Computed values

HfTiTaN3 (I4mm) was studied in SG4, where its density of states within about 0.2 eV of the Fermi level equals 0.395 states/eV per atom. SnReS4 (R3m) was studied in r²SCAN+rVV10, where its density of states within about 0.2 eV of the Fermi level equals 0.344 states/eV per atom. BaSrCd2Zn2 (P-3m1) (lattice parameters set to BaSrAg2Zn2 values) was studied in LDA (remark: doubtful), where its density of states within about 0.2 eV of the Fermi level equals 0.798 states/eV per atom. Within HSE06, Mo (R-3m) is found to have a density of states within about 0.2 eV of the Fermi level of 0.956 states/eV per atom and a mean Fermi velocity of 5.499 10⁵ m/s.